gaseous SbCl3(PMe3)⁺, doublet, in loosely held pieces, cation of: trichloro(trimethylphosphine)antimony by ωB97X-D3(BJ) => Sb-Cl distance (min.) 2.333 angstrom, R_Sb–P 3.855 angstrom
beta-Ga2O3, Be substitutional on Ga paired with a S substitutional on O (Be_Ga–S_O), net charge -1, Ga and O sites with Ga–O bond lengths of 1.84–1.87 Å (×4) and 1.84–1.94 Å (×3) respectively by r2SCAN => atoms-in-molecules (AIM) charge of one oxygen atom 3.8 Å from the defect's center -1.31 e, mean QTAIM charge q(O) of 2 atoms 3.9 Å from the centre of the defect -1.31 e
In-Ga-Zn oxide (amorphous, 3:1:1 metal atomic ratio), O atom (of a hydroxyl; neighbours Zn at 2.01 Å (which has 4 O), Zn at 2.13 Å (4 O), In at 2.28 Å (5 O); H at 1.031 Å; 1.03 Å from the defect) at interstitial H (charge -1; as a hydroxyl; nearest metals Zn at 2.3 Å, In at 2.5 Å, Zn at 2.5 Å, In at 2.7 Å and In at 3.0 Å) by HSE06 on r2SCAN geometries (remark: such values missed their lab check; a learned potential made the glass; metals trap two of the electrons, and in HSE06 such forms are almost never as stable as charge +1) => ¹⁷O C_Q -2.89 MHz, electric-field-gradient (EFG) asymmetry η 0.74
the gas-phase oxidative addition Ru(C6H6) + HBr → RuH(C6H6)Br by ωB97M-V//ωB97X-D3(BJ) (ωB97X-V for some structures) (remark: this method missed its lab check on activation energies; spin-contaminated) => activation enthalpy at 298 K relative to the separated reactants on the singlet surface -15.7 kJ mol⁻¹
VSi2 (P6222), cleavage on the (10-11) plane, C40 structure, a corrugated cut whose sides interlock by 0.03 Å, with Si outermost on both sides by r2SCAN (remark: r2SCAN probably overstates the clean faces' magnetism; this cut was chosen for its relaxed work, and a flat one may break fewer bonds) => normal traction Tn at rigid opening δ = 0.15 Å 18.4 GPa, normal traction Tn at rigid opening δ = 0.3 Å 29.3 GPa, normal traction Tn at rigid opening δ = 0.45 Å 34.5 GPa, normal traction Tn at rigid opening δ = 0.6 Å 35.9 GPa, normal traction Tn at rigid opening δ = 0.8 Å 34.0 GPa, normal traction Tn at rigid opening δ = 1.05 Å 28.6 GPa
elementary step SiF(CH3)3* + * → SiF(CH3)2* + CH3* on W(110) by RPBE//rev-vdW-DF2 (remark: a lower path, on which other bonds change too, may exist; only an estimate, as no saddle converged; the reactant is unbound in this method, so this means little) => forward barrier Ea,fwd, referenced to the adsorbed reactant 1.65 eV
CH3CH2OH* → CH2CH2OH* + H* on Ir(111) precovered with 1.9 hfac nm⁻², 1.61 nm² cell, hfac: hexafluoroacetylacetonate by rev-vdW-DF2 (remark: this method missed its lab check on clean surfaces' barriers; the clean surface's cell may differ in width) => ΔΔE_TS (covered − clean, each vs. gas phase) -0.25 eV
clean (100) surface of MgO, surface Mg atom (bonded to 5 O, and to N of the adsorbate; 0.1 Å above the adsorbate-free surface's top heavy atom; one of 2 alike) beside intact adsorbed SiH2(NEt2)2, at a coverage of 0.57/nm² by r2SCAN on r2SCAN+rVV10 geometries => ground-state q_Bader(Mg) 1.68 e, Mg Bader charge (core-hole state, incl. hole charge) 2.25 e
aqueous oxidation of the Si-H bond of Si-H at a corner of a ten-atom cage cut from silicon and capped with H, as on a (111) face (a cluster model of silicon) by peracetic acid, pathway other than the lowest located, oxidation via two or more elementary steps, 3 additional waters treated explicitly, 1 molar etchant by ωB97M-V/C-PCM//B3LYP-D4 (remark: this method missed its lab check) => maximum Gibbs energy rise from the reactants or any minimum to a later transition state at 25 °C 152.6 kJ mol⁻¹
bare Co(0001), F atom (bonded to N; one of 3 alike) of intact adsorbed NF3, coverage 1.19 per nm² by r2SCAN+rVV10 (remark: at best metastable, as a reacted form is lower) => r(F-N) 1.40 angstrom, height above the topmost non-hydrogen atom of the adsorbate-free surface 2.8 angstrom
(101)-oriented alpha-cristobalite SiO2 with 4.9 Q3 Si-OH surface sites per nm², band of the Si-O stretch of OH bonded to Si (mixed with the bend of OH bonded to Si; motion of the slab's own bonds; 5 modes per cell) at the reacting site before the step O-H* + Hf(NEtMe)4 → O-Hf(NEtMe)3* + HNEtMe, computational cell 1.6 nm² in area by r2SCAN+rVV10 (remark: such values missed their lab check in r2SCAN+rVV10) => intensity-weighted average harmonic wavenumber 915 cm⁻¹, vibrational wavenumber in the harmonic approximation with hydrogen exchanged for deuterium 873 cm⁻¹
4H-SiC, As at an interstitial site (As_i), 4H polytype, +5 charge state, defect concentration 1×10²⁰ cm⁻³, free-carrier scattering neglected, RTA at 300 K by r2SCAN + T-matrix and Boltzmann transport (remark: this method missed its lab check on dopants that give free carriers; the defect's scattering is probably a little low) => frequency below which phonons contribute 50% of κL 2.4 THz, phonon mean free path ℓ at which the normalised accumulated κ is 50% 1800 nm
free-standing (110) slab of monoclinic (P21/c) Hf0.5Zr0.5O2 with 8 cation layers, alternating Hf and Zr planes, 3 HF adsorbed per 38 Å² cell on each surface by r2SCAN+rVV10 (remark: not checked against measurements; sensitive to the arrangement of H) => mean bond length of F bound to 1 cation (at the face with the lower vacuum level) 1.98 Å, mean Bader charge of F bound to 1 cation (at the face with the lower vacuum level) -0.74 e, mean M–(μ_2-F) bond distance on the face with the lower vacuum energy level 2.16 angstrom, average Bader charge of 2-fold cation-coordinated fluorine at the lower-vacuum-level surface -0.78 e, mean M–(μ_3-O) bond distance on the face with the lower vacuum energy level 2.08 angstrom, average Bader charge of 3-fold cation-coordinated oxygen at the lower-vacuum-level surface -1.30 e
bond scission of adsorbed CF3CO that gives CF2CO* and F* on rhodium (100) by rev-vdW-DF2 (remark: this method missed its lab check) => forward barrier Ea,fwd, referenced to the adsorbed reactant 1.12 eV
reaction TaH2Cp2* → TaHCp2* + H* on N-terminated ε-TaN(10-11) by rev-vdW-DF2 (remark: this method puts whole depositions too far uphill; an adsorbate's ring lies on the surface, and has nearly left its metal) => reaction energy relative to isolated adsorbed species, without coadsorbate interactions -0.66 eV
cubic Y2O3 (Ia-3), N on O's site next to N on O's site, charge +3, spin 1/2, about C1 symmetry, nucleus: O with 4 Y at 2.28 to 2.31 Å, 3.66 Å from the atom with the most spin by PBEsol on HSE06 geometries => isotropic hyperfine parameter a for ¹⁷O -3.29 MHz, electron–nuclear dipolar coupling constant T for ¹⁷O (A∥ = A_iso + 2T) -2.97 MHz, quadrupolar coupling constant χ of oxygen-17 0.98 MHz, local spin population from Voronoi analysis 0.019 electrons
rearranged form of bare monoclinic ZrO2(001), after replacing 5.6 O per nm² by 2 F each, removal of one surface atom as ZrF4(g), 1.07 nm² cell by rev-vdW-DF2//r2SCAN+rVV10 (remark: not checked against measurements; an upper bound) => minimum removal energy over the sites sampled, any ligands coming from the surface 3.83 eV
Al4Sb3As (P-43m), Zr on Al's site, an ordered alloy by HSE06 (remark: spin-orbit coupling matters here, and is left out; less sure for a partly filled d or f shell; this method missed its lab check) => (0/+) thermodynamic transition level above the valence band edge 0.85 eV, donor ionization energy (0/+) 0.57 eV
metathesis reaction MoBr4 + AlI3 → MoBr3I + AlBrI2 in the gas phase by ωB97X-D3(BJ) => ΔSr(T = 298 K, P = 1 bar) 19.5 J/(mol K), vibrational zero-point term in ΔrH 0.1 kJ mol⁻¹
additional tin atom in the amorphous Ru50Zr50 matrix, optimized from starting points in the largest free-volume pockets, avg. over sites by r2SCAN (remark: not checked against measurements; a learned potential made the glass) => solution energy relative to bulk Sn -0.39 eV
the reaction Ni(CH2CHCH2)(Cp)* → Ni(CH2CHCH)(Cp)* + H* on Ni/Si-terminated NiSi(111) precovered with 2.6 H per nm², 1.16 nm² cell by harmonic transition-state theory on RPBE//rev-vdW-DF2 (remark: the layer rearranges into a higher form than its reference, and a lower one may exist; the surface itself rearranges; may be too fast, as any rise to the separated fragments isn't counted; the reactant is unbound in this method, so this means little) => log10 of the forward rate constant in s⁻¹ at 200 °C -1.1, log10 of the forward rate constant in s⁻¹ at 300 °C 1.3, log10 of the forward rate constant in s⁻¹ at 400 °C 3.0
(111)-oriented β-PbF2 surface, ligand transfer F* + SiHCl(CH3)2 → Cl* + SiHF(CH3)2, which hands Cl to a top Pb atom (originally bonded to 7 F), periodic surface cell, 1.35 nm² in area by r2SCAN+rVV10 (remark: this method missed its lab check on barriers) => activation energy Ea, referenced to the adsorbed state 0.43 eV, transition state energy with respect to the separated reactants -0.05 eV
4H-SiC:Se (P63mc, [Se] = 3.0×10²¹ cm⁻³, 6.25% of C sites), periodic neutral dopants, site beside 4 Si (hexagonal), r2SCAN lattice of the undoped material, dopant site symmetry 3m by r2SCAN (remark: not checked against measurements; the structure may be peculiar to so small a cell; another form is close in energy, and other methods may prefer it) => mean NN distance dNN of Se 2.284 angstrom, shortest Se nearest-neighbor distance 2.224 angstrom, maximum Se–ligand bond length 2.304 angstrom, Se displacement from the substitutional site 0.08 angstrom, mean undoped-host bond length at the substitution site 1.886 angstrom, mean normal strain (εxx + εyy + εzz)/3 on freeing the cell 1.509 %
MgZn3Se4 (P-43m), Au on Zn's site, an ordered alloy, with the pure elements as reservoirs by rev-vdW-DF2 with HSE06 band edges (remark: not checked against measurements) => formation energy ΔEf with the Fermi level at the center of the bandgap 2.32 eV, favored charge state for the Fermi level at the gap center -1 e
cubic GaAs, Na substitutional on Ga (Na_Ga), charge -1, spin 1/2, about C3v symmetry, nucleus: Ga with 4 As at 2.44 to 2.46 Å, 2.44 Å from the atom with the most spin, mean of 3 alike by r2SCAN on HSE06 geometries (remark: the isotropic part lacks core polarization; in a test radical the isotropic part was over 25% off the all-electron value) => isotropic hf interaction constant a of ⁶⁹Ga -36.7 MHz, ⁶⁹Ga anisotropic hyperfine parameter b (A∥ = a + 2b) -2.36 MHz
C (Fd-3m), substitutional Ni impurity (Ni_C), charge +1, spin 1/2, about C2v symmetry, nucleus: C with 3 C at 1.47 to 1.52 Å and 1 Ni at 1.75 Å, 1.75 Å from the atom with the most spin, mean of 2 alike by PBEsol on HSE06 geometries => carbon-13 contact hyperfine coupling 21.5 MHz, dipolar ¹³C hyperfine coupling constant T (A∥ = a_iso + 2T) 24.8 MHz, local spin population from Voronoi analysis 0.194 electrons
the transition state of the gas-phase protolysis Pt(MeCp)(CH3)2F + HF → Pt(MeCp)(CH3)F2 + CH4, singlet path by ωB97X-D3(BJ) => length of the breaking Pt–C bond 2.23 angstrom, Pt–C Mayer BO (bond being broken) 0.57, length of the breaking H–F bond 1.39 angstrom, H–F Mayer BO (bond being broken) 0.26, interatomic distance R(Pt-F) of the incipient bond 2.14 angstrom, Mayer bond order of the forming Pt-F bond 0.37
short-circuited TaN(111)/Pca2_1-Hf0.5Zr0.5O2(001)/TaN(111) heterostructure with each electrode terminated by its Ta plane, film of 8 cation layers, ordered alloy, rock-salt TaN strained to the film lattice, abrupt monodomain model, polarization zero in cubic fluorite, O deficit of 1/2 per outermost cation at the top interface, polarization pointing toward the top interface by LDA on r2SCAN+rVV10 geometries (remark: not checked against measurements; an electrode reconstructed; an electrode reconstructed in the reference capacitor) => change in electron barrier height at the top interface relative to the stoichiometric interface -1.11 eV
transition state for conversion of Mo(OH)3Cl2 and H2O into Mo(OH)4Cl and HCl by homogeneous vapor-phase protonolysis, S = 1/2 pathway by ωB97X-D3(BJ) => imaginary frequency magnitude 369 cm⁻¹, net charge of the first reactant fragment from Hirshfeld population analysis 0.03 e, excess of spin-up over spin-down electrons on the first reactant's atoms 0.98
HfAl2O5 glass, one Ne atom, site of lowest insertion energy in one supercell, nearest atom of the unperturbed glass 2.23 Å from its center, tightest contact Ne–O 2.37 Å, thermal motion neglected by r2SCAN+rVV10 (remark: a learned potential made the glass) => QTAIM charge of Ne -0.06 e, maximum displacement d_max of any glass atom 0.24 angstrom, energy cost of deforming the glass 0.17 eV
InGaZnO4 in the amorphous phase, O atom (bonded to 1 In, 1 Ga and 1 Zn; 3.28 Å from the defect) at an O vacancy holding one H (charge -1; as H on metal; the missing O was bonded to 2 In, 1 Ga and 1 Zn; nearest metals In at 1.8 Å, Zn at 1.9 Å, Ga at 2.3 Å, In at 2.6 Å and Zn at 3.0 Å) by r2SCAN (remark: such values missed their lab check; a learned potential made the glass; it may ionize in a larger cell; metals trap two of the electrons, and in HSE06 such forms are almost never as stable as charge +1) => ¹⁷O C_Q 4.02 MHz, electric-field-gradient (EFG) asymmetry η 0.76
substitutional Sb at the Si dangling-bond position (2 Si + 1 O back bonds) near HfO2/Si(001), distance from interface 2 0.6 Å, within Si, underside (001) face adjoining HfO2 by HSE06 (remark: one site in one model; shallow levels aren't counted) => single stable charge state over the full range of EF in the Si gap 0.00 e